When a Ga atom (bonded to 4 O; 3.88 Å from the defect) at an O vacancy holding one H (charge +1; as H on metal; the missing O was bonded to 1 In, 1 Ga and 1 Zn; nearest metals In at 1.7 Å, Ga at 2.1 Å, Zn at 2.2 Å, Zn at 2.8 Å and Ga at 3.0 Å) in InGaZnO₄ (amorphous, quench rate = 3 K/ps) is calculated with r²SCAN (remark: such values missed their lab check; a learned potential made the glass), the C_Q (e²qQ/h) of ⁷¹Ga is -18.3 MHz and the EFG tensor asymmetry is 0.09.